rev-vdW-DF2 predicts that substitutional Cl at a top-layer Al site of the Al-terminated RuAl(100) surface (remark: metastable, as the impurity lies over 1 eV lower away from the site) has a height of the chlorine atom over the uppermost atoms of the pristine surface of 0.13 Å, an off-center displacement of Cl of 0.13 Å, a nearest-neighbor Cl–Ru distance of 2.40 Å, a Bader net atomic charge Q(Cl) of -0.47 e and a largest shift in a host atom's position of 0.15 Å.

rev-vdW-DF2 predicts that substitutional Cl on one Al site 5.7 Å below the Al-terminated NiAl(100) surface has a height of the chlorine atom over the uppermost atoms of the pristine surface of -5.66 Å, an off-center displacement of Cl of 0.25 Å, a nearest-neighbor Cl–Ni distance of 2.46 Å, a nearest-neighbor Cl–Al distance of 2.71 Å, a Bader net atomic charge Q(Cl) of -0.63 e and a largest shift in a host atom's position of 0.17 Å.

rev-vdW-DF2 gives Cl in place of one Si atom 0.3 Å below the Si-terminated C49-TiSi2(021) surface (axes a < c < b, Cl relaxes off the site) (remark: the real surface would probably be partly covered by its own adatoms) a height of the chlorine atom over the uppermost atoms of the pristine surface of 1.08 Å, an off-center displacement of Cl of 1.87 Å, a nearest-neighbor Cl–Ti distance of 2.26 Å, a Bader net atomic charge Q(Cl) of -0.59 e and a largest shift in a host atom's position of 0.21 Å.

rev-vdW-DF2 gives Cl in place of one Ni atom in the top plane of the Ni-terminated δ-Ni2Si(100) surface (axes b < a < c, Cl relaxes off the site) (remark: metastable, as the impurity lies lower away from the site) a height of the chlorine atom over the uppermost atoms of the pristine surface of 1.38 Å, an off-center displacement of Cl of 2.34 Å, a nearest-neighbor Cl–Si distance of 2.29 Å, a nearest-neighbor Cl–Ni distance of 2.30 Å, a Bader net atomic charge Q(Cl) of -0.60 e and a largest shift in a host atom's position of 0.32 Å.

rev-vdW-DF2 predicts that Cl in place of one Si atom 5.0 Å below the Ni/Si-terminated NiSi(010) surface (axes b < a < c) has a height of the chlorine atom over the uppermost atoms of the pristine surface of -4.93 Å, an off-center displacement of Cl of 0.18 Å, a nearest-neighbor Cl–Ni distance of 2.24 Å, a Bader net atomic charge Q(Cl) of -0.51 e and a largest shift in a host atom's position of 0.17 Å.

rev-vdW-DF2 gives substitutional Cl on one Al site 1.1 Å below the Al-terminated Al3Ti(110) surface (Cl relaxes off the site) a height of the chlorine atom over the uppermost atoms of the pristine surface of 0.10 Å, an off-center displacement of Cl of 1.20 Å, a nearest-neighbor Cl–Al distance of 2.77 Å, a nearest-neighbor Cl–Ti distance of 2.85 Å, a Bader net atomic charge Q(Cl) of -0.89 e and a largest shift in a host atom's position of 0.26 Å.

rev-vdW-DF2 predicts that Cl in place of one Pd atom in the top plane of the Pd(111) surface (Cl relaxes off the site) has a height of the chlorine atom over the uppermost atoms of the pristine surface of 1.54 Å, an off-center displacement of Cl of 2.05 Å, a nearest-neighbor Cl–Pd distance of 2.35 Å, a Bader net atomic charge Q(Cl) of -0.35 e and a largest shift in a host atom's position of 0.06 Å.

rev-vdW-DF2 predicts that one chlorine atom replacing a host atom in the outermost atomic plane of the stepped (321) face of molybdenum (Cl relaxes off the site) has a height of the chlorine atom over the uppermost atoms of the pristine surface of 1.20 Å, an off-center displacement of Cl of 1.96 Å, a nearest-neighbor Cl–Mo distance of 2.48 Å, a Bader net atomic charge Q(Cl) of -0.64 e and a largest shift in a host atom's position of 0.18 Å.

rev-vdW-DF2 predicts that Cl in place of one Si atom 2.7 Å below the Si-terminated IrSi(011) surface (axes b < a < c) (remark: a whole plane shifted sideways, so it may depend on the slab's size) has a height of the chlorine atom over the uppermost atoms of the pristine surface of -2.75 Å, an off-center displacement of Cl of 0.18 Å, a nearest-neighbor Cl–Ir distance of 2.44 Å, a nearest-neighbor Cl–Si distance of 2.83 Å, a Bader net atomic charge Q(Cl) of -0.34 e and a largest shift in a host atom's position of 0.59 Å.